Simulation summary

PtIn2 (space group Fm-3m), sheared by +1.5% between the [110] and [001] axes by HSE06 → density of states within about 0.2 eV of the Fermi level 0.331 states/eV per atom, mean Fermi velocity 13.18 10⁵ m/s, energy relative to the unstrained cell 0.631 meV/atom, shear stress 0.706 GPa